formula	symmetry	system	method	remark	surface energy [J/m²]
Sr6Ca2As2Te5 (10-17)	R-3m	-	r2SCAN+rVV10	-	0.66
NaNi2CoO6 (13-2)	Cm	without spin polarization	r2SCAN+U+rVV10	may be polar	1.40
K4Cu2Te2S	P-1	(010) surface	r2SCAN meta-GGA	-	0.19
Sn2SeS (11-20)	R3m	-	r2SCAN+rVV10	perhaps lowered by a distortion	0.32
Mg2PtCu3 (01-15)	R-3m	-	r2SCAN meta-GGA	-	1.54
orthorhombic BaNb2O6 (201)	C222_1	-	r2SCAN meta-GGA	-	0.98
Zr4W3Re5 (01-15)	R-3m	-	DFT (PBEsol)	-	3.15
Ti2W2AlC3 (10-11)	P6_3/mmc	-	r2SCAN meta-GGA	-	2.37
RuSiAsP (111)	Pnma	-	r2SCAN meta-GGA	-	1.49
Cs4ZnSe4 (10-1)	P2_1/m	-	r2SCAN+rVV10	-	0.21
Na3SeF (211)	Pm-3m	-	r2SCAN meta-GGA	-	0.56
pyrochlore La2Hf2O7 (331)	-	-	r2SCAN meta-GGA	-	1.33
V2O5 (101)	P4mm	-	r2SCAN meta-GGA	-	0.30
Ta3W5Mo4 (20-1)	C2/m	-	r2SCAN meta-GGA	-	3.55
TiRuTe (110)	F-43m	-	r2SCAN+rVV10	-	1.63
Cs2NaYBr6 (001)	I4/m	-	r2SCAN meta-GGA	-	0.20